DFT results

r2SCAN gives the (011) facet of RhSi (rhodium silicide) (Pnma, no. 62) (Si-terminated, with Rh beneath) a WF of 4.74 eV.
HSE06 gives the H$_\text{i}$ defect in LiSr$_{2}$(CN$_{2}$)Br$_{3}$ (Fd$\bar{3}$m, no. 227) a charge-state transition level (−1/+1) referenced to the VBM of 3.17 eV and a charge-state transition level (−1/+1) under the CBM of 2.05 eV.
r2SCAN with HSE06 band edges gives the Li$_\text{Mg}$ defect in wolframite-type magnesium tungstate (P2/c, no. 13) (remark: further charges may be stable) an emission bandwidth at 300 K for electron capture by a center of charge 0 of 0.71 eV.
r2SCAN predicts that BaIr$_{2}$P$_{2}$ (I4/mmm, no. 139) has a density of states at the Fermi level with spin-orbit coupling of 0.50 per eV per atom.
r2SCAN gives a random alloy of Ni$_{0.5}$Fe$_{0.5}$B (Cmcm, no. 63) a ΔH$_{f}$ of -0.24 eV per atom.
r2SCAN predicts that the (10$\bar{1}$0) facet of chloropyromorphite (lead chlorophosphate) (Pb-terminated, with O beneath, from the bulk band edges) has an ionization energy of 6.30 eV.
HSE06 predicts that the (10$\bar{1}$1) facet of CsMnI$_{3}$ (cesium manganese iodide) (P6$_{3}$/mmc, no. 194) (terminated by half a plane of I, with CsI beneath, from the bulk band edges) has a conduction band minimum below the vacuum level of 2.49 eV.
r2SCAN with HSE06 band edges gives a substitutional vanadium impurity at the Hf site in α-hafnium tungstate an E$_{ZPL}$ (electron capture, initial charge +1) of 3.12 eV, a Franck-Condon shift d$_{FC}$ for capture of an electron by a center of charge +1 of 0.76 eV, an average phonon energy ⟨ħω⟩ for electron trapping at a defect of charge +1 of 99 meV, a S (Huang–Rhys, lower bound) for e⁻ capture at q = +1 of 7.7, a classical electron capture barrier for charge state +1 of 1.84 eV and a free-to-bound emission peak (radiative electron capture, initial q = +1) of 2.36 eV.
r2SCAN+U predicts that a random alloy of Ti$_{0.625}$V$_{0.375}$O$_{2}$ (Pmma, no. 51) (remark: The cell didn't keep the structure that is given, since the atoms of one kind of site moved 0.10 Å together, so its values are those of a distorted form) has a volume of 10.2 Å³ per atom.
r2SCAN predicts that the BeB$_{2}$C$_{2}$(231) surface (Pmmn, no. 59) (BeB$_{4}$-terminated, with BeC$_{4}$ and BeB$_{4}$ beneath, from the bulk band edges) has a conduction band minimum below the vacuum level of 4.45 eV.
r2SCAN with HSE06 band edges gives the C$_\text{N}$ defect in Cs(NH$_{3}$)NH$_{2}$ (Pnma, no. 62) (4c site at fractional coordinates (0.49, 0.25, 0.74), chemical potentials from the compound's predicted decomposition products) a formation energy with the Fermi level at midgap of 2.27 eV.
r2SCAN with HSE06 band edges predicts that the Al$_\text{Si}$ defect in hexagonal Al$_{4}$SiC$_{4}$ has a charge-state transition level (−1/0) referenced to the VBM of 0.10 eV and a charge-state transition level (−1/0) under the CBM of 1.84 eV.